First-principles data

[DFT-r2SCAN] TiMn2O6 (#162), neutral O monovacancy (V_O), simulation box of 27 atoms (remark: not the ground state): M_tot per cell = 20 μB, max. atomic spin moment ms = 3.238 μB
[PBEsol+SOC] γ-InSe (#160), Ta atom occupying a Se lattice site (Ta_Se) (site 2 of 2), substituted fraction x = 1/14: M_tot per cell = 0.936 μB, max. atomic spin moment ms = 0.395 μB, largest magnitude of the atomic orbital moment μL = 0.427 μB
[r²SCAN+rVV10] Pb3Zr2TiO9 (#156), neutral Li in an interstitial position (Li_i), simulation box of 30 atoms: M_tot per cell = 1 μB, max. atomic spin moment ms = 0.406 μB
[DFT-r2SCAN] LiBa2ReN4 (P21/m), W substituting for Re, 25% W: M_tot per cell = 1 μB, max. atomic spin moment ms = 0.485 μB